{"formula": "4H-SiC", "sg": "P63mc", "case": "O on C's site next to Sc on Si's site, 4H polytype, charge 0, spin 1/2, on the hexagonal site of C and the quasi-cubic site of Si, about C1 symmetry, nucleus: Si with 4 C at 1.87 to 1.89 Å, 2.93 Å from the atom with the most spin", "xc": "PBEsol on HSE06 geometries", "remark": "the isotropic part lacks core polarization", "isotropic ²⁹Si hyperfine coupling a [MHz]": -30.2, "axial ²⁹Si hyperfine coupling b (A∥ = a + 2b) [MHz]": -2.53}
{"formula": "diamond cubic Si", "case": "Bi_Si–Au_Si pair, charge -1, spin 1/2, about C1 symmetry, nucleus: Si with 3 Si at 2.32 to 2.36 Å and 1 Au at 2.37 Å, 3.91 Å from the atom with the most spin", "xc": "r2SCAN on HSE06 geometries", "remark": "the isotropic part lacks core polarization", "isotropic ²⁹Si hyperfine coupling a [MHz]": -80.7, "axial ²⁹Si hyperfine coupling b (A∥ = a + 2b) [MHz]": -19.9}